Calculated properties

Compound & Symmetry & Method & Remark & Calculated absorption onset relative to the band gap [eV] & Direct absorption onset at α = 10 μm⁻¹ [eV] & α at 589 nm (direct transitions only) [per μm] & Ideal solar cell efficiency η (thickness L = 0.5 μm, direct absorption) [%] \\
\hline
Ce$_{2}$PuO$_{6}$ & P-3m1 & r2SCAN shifted to the HSE06 gap & - & 0.29 & 2.81 & 0.00 & 6.9 \\
Tl$_{2}$SrUBr$_{8}$ & P-1 & r2SCAN+U shifted to the HSE06 gap & - & 0.06 & 4.94 & 0.00 & 5.3 \\
Na$_{6}$ZnSi$_{2}$ & C2/m & r2SCAN shifted to the HSE06 gap & - & 0.66 & 1.27 & 59 & 2.6 \\
CsSmTe$_{2}$ & R-3m & r2SCAN+rVV10 shifted to the HSE06 gap & 4f levels left out & 0.83 & 2.78 & 0.00 & 5.6 \\